First-principles data

r2SCAN run on Pt7AlSn2 (I4/mmm) finished: interband ε2 (0.5 eV) = 118, interband ε2 (0.75 eV) = 54, interband ε2 (1 eV) = 21, interband ε2 (1.25 eV) = 20, interband ε2 (1.5 eV) = 21, interband ε2 (2 eV) = 21
r2SCAN run on LaRhSi2 (Cmcm) finished: interband ε2 (3 eV) = 10, interband ε2 (5 eV) = 8.8
r2SCAN run on Ti3VGa2C2 (P3m1) finished: interband ε2 (0.5 eV) = 44, interband ε2 (0.75 eV) = 35, interband ε2 (1 eV) = 28, interband ε2 (1.25 eV) = 22, interband ε2 (1.5 eV) = 24, interband ε2 (2 eV) = 20
r²SCAN+rVV10 run on BaVP (P4/nmm) finished: interband ε2 (0.5 eV) = 51, interband ε2 (0.75 eV) = 18, interband ε2 (1 eV) = 16, interband ε2 (1.25 eV) = 13, interband ε2 (1.5 eV) = 11, interband ε2 (2 eV) = 11
r2SCAN run on HfPt6Zn5 (Cmmm) finished: interband ε2 (3 eV) = 15, interband ε2 (5 eV) = 8.2
r2SCAN run on VGaAl (I4/mmm) finished: interband ε2 (0.5 eV) = 41, interband ε2 (0.75 eV) = 34, interband ε2 (1 eV) = 30, interband ε2 (1.25 eV) = 24, interband ε2 (1.5 eV) = 19, interband ε2 (2 eV) = 19
r2SCAN run on CaAlAs (Pnma) finished: interband ε2 (0.5 eV) = 19, interband ε2 (0.75 eV) = 7.4, interband ε2 (1 eV) = 3.9, interband ε2 (1.25 eV) = 3.8, interband ε2 (1.5 eV) = 4.3, interband ε2 (2 eV) = 10
r2SCAN run on CaAgAu4 (F-43m) finished: interband ε2 (0.5 eV) = 52, interband ε2 (0.75 eV) = 30, interband ε2 (1 eV) = 36, interband ε2 (1.25 eV) = 48, interband ε2 (1.5 eV) = 22, interband ε2 (2 eV) = 11
r2SCAN run on V2CoB2 (P4/mbm) finished: interband ε2 (3 eV) = 21, interband ε2 (5 eV) = 9.9
r2SCAN run on Ca2Pt6GaB (R-3m) finished: interband ε2 (3 eV) = 12, interband ε2 (5 eV) = 5.6
r2SCAN run on Cr6AlGe (Pm-3) finished: interband ε2 (3 eV) = 23, interband ε2 (5 eV) = 10
r2SCAN run on Pr2Zn5Pb (Cmcm) finished: interband ε2 (3 eV) = 18, interband ε2 (5 eV) = 7.5
r2SCAN run on Y2RuGa3 (P63/mmc) finished: interband ε2 (3 eV) = 15, interband ε2 (5 eV) = 9.1
r2SCAN run on ZrTi2Ni6 (P-1) finished: interband ε2 (0.5 eV) = 56, interband ε2 (0.75 eV) = 30, interband ε2 (1 eV) = 17, interband ε2 (1.25 eV) = 16, interband ε2 (1.5 eV) = 16, interband ε2 (2 eV) = 19
r2SCAN run on Sc2Hf2Zr5 (C2/m) finished: interband ε2 (3 eV) = 14, interband ε2 (5 eV) = 6.7
r2SCAN run on SrCaSnN (Cmcm) finished: interband ε2 (3 eV) = 10, interband ε2 (5 eV) = 4.8
r2SCAN run on Zr2AgC (Cmcm) finished: interband ε2 (3 eV) = 9.9, interband ε2 (5 eV) = 8.8
r2SCAN run on half-Heusler LiInSn finished: interband ε2 (0.5 eV) = 4.6, interband ε2 (0.75 eV) = 13, interband ε2 (1 eV) = 27, interband ε2 (1.25 eV) = 27, interband ε2 (1.5 eV) = 22, interband ε2 (2 eV) = 21
r2SCAN run on Sr2Ni3CuAs4 (P-4m2) finished: interband ε2 (3 eV) = 8.1, interband ε2 (5 eV) = 8.0
r2SCAN run on LaPt2Si2 (P4/nmm) finished: interband ε2 (0.5 eV) = 50, interband ε2 (0.75 eV) = 35, interband ε2 (1 eV) = 33, interband ε2 (1.25 eV) = 20, interband ε2 (1.5 eV) = 14, interband ε2 (2 eV) = 12
r2SCAN run on Y2Th (R-3m) finished: interband ε2 (3 eV) = 11, interband ε2 (5 eV) = 3.5
r2SCAN run on TiNb3Sn2B2 (P3m1) finished: interband ε2 (3 eV) = 18, interband ε2 (5 eV) = 14
r²SCAN+rVV10 run on BaSbI (Cmcm) finished: interband ε2 (0.5 eV) = 2.4, interband ε2 (0.75 eV) = 11, interband ε2 (1 eV) = 2.9, interband ε2 (1.25 eV) = 1.3, interband ε2 (1.5 eV) = 1.2, interband ε2 (2 eV) = 1.2
r2SCAN run on FeBON (P4/nmm) finished: interband ε2 (0.5 eV) = 8.7, interband ε2 (0.75 eV) = 8.0, interband ε2 (1 eV) = 9.2, interband ε2 (1.25 eV) = 11, interband ε2 (1.5 eV) = 16, interband ε2 (2 eV) = 6.4
r²SCAN+rVV10 run on SrCa2N (R-3m) finished: interband ε2 (0.5 eV) = 3.8, interband ε2 (0.75 eV) = 6.1, interband ε2 (1 eV) = 14, interband ε2 (1.25 eV) = 16, interband ε2 (1.5 eV) = 14, interband ε2 (2 eV) = 5.9
r2SCAN run on Ba2GeSi (Amm2) finished: interband ε2 (0.5 eV) = 13, interband ε2 (0.75 eV) = 13, interband ε2 (1 eV) = 16, interband ε2 (1.25 eV) = 8.4, interband ε2 (1.5 eV) = 7.7, interband ε2 (2 eV) = 11
r2SCAN run on TaAl12 (Im-3) finished: interband ε2 (0.5 eV) = 123, interband ε2 (0.75 eV) = 99, interband ε2 (1 eV) = 77, interband ε2 (1.25 eV) = 70, interband ε2 (1.5 eV) = 56, interband ε2 (2 eV) = 40
r2SCAN run on Ba2Pd3P3 (Immm) finished: interband ε2 (3 eV) = 8.3, interband ε2 (5 eV) = 6.6
r2SCAN run on MgNiIn (Pnma) finished: interband ε2 (3 eV) = 11, interband ε2 (5 eV) = 4.7
r2SCAN run on Yb2Pt (Pnma) finished: interband ε2 (0.5 eV) = 67, interband ε2 (0.75 eV) = 53, interband ε2 (1 eV) = 28, interband ε2 (1.25 eV) = 26, interband ε2 (1.5 eV) = 24, interband ε2 (2 eV) = 22
r2SCAN run on Sr2Cu2Al3 (C2/m) finished: interband ε2 (3 eV) = 9.9, interband ε2 (5 eV) = 5.0
r2SCAN run on CaPd9In2 (P4/mmm) finished: interband ε2 (0.5 eV) = 75, interband ε2 (0.75 eV) = 64, interband ε2 (1 eV) = 37, interband ε2 (1.25 eV) = 24, interband ε2 (1.5 eV) = 24, interband ε2 (2 eV) = 21